Within rev-vdW-DF2//r2SCAN+rVV10, the reaction O-H* + HfCl4 → O-HfCl3* + HCl at a full inhibitor layer of trimethoxy(propyl)silane (bound by Si(nPr)(OMe)3 + H* → SiC5H13O2* + CH4O; 1.8 per nm²) on TiN(111), with a full layer of O in the places of the next N, and H on one O in three (1.62 nm² cell) (remark: not checked against measurements; other bonds change too; the separated products may be too high) is found to have a ΔE$_{rxn}$ (separated reactants → separated products) of -0.42 eV.

Al–O bond scission of AlO* to Al* + O* over Mo(110) was studied in optB88-vdW//rev-vdW-DF2 (remark: this method puts whole depositions too far uphill), where its reaction energy with each species adsorbed separately equals -0.26 eV.

the reaction Ru(PF3)3* → Ru(PF3)2* + PF3* on Ru(0001) was studied in optB88-vdW//rev-vdW-DF2 (remark: this method puts whole depositions too far uphill), where its reaction energy with each species adsorbed separately equals -0.10 eV.

CoI$_2$* → CoI* + I* on the Si-terminated CoSi$_2$(111) surface was studied in rev-vdW-DF2 (remark: this method puts whole depositions too far uphill), where its reaction energy with each species adsorbed separately equals -0.04 eV.